Simulation summary

Mg$_{2}$SrSi$_{2}$O$_{7}$ (space group Cmcm) was studied in r2SCAN, where its shear modulus equals 34 GPa and its Young's modulus of elasticity equals 92 GPa.
Within PBEsol, Y$_{2}$BC$_{2}$ (space group I4/mmm) is found to have a shear modulus of 39 GPa and a Young's modulus of elasticity of 106 GPa.
Within r2SCAN, Na4AgAu (space group I422) is found to have a shear modulus of 10 GPa and a Young's modulus of elasticity of 27 GPa.
YGd$_{3}$O$_{6}$ (space group Ia$\bar{3}$) was studied in r2SCAN, where its shear modulus equals 60 GPa and its Young's modulus of elasticity equals 158 GPa.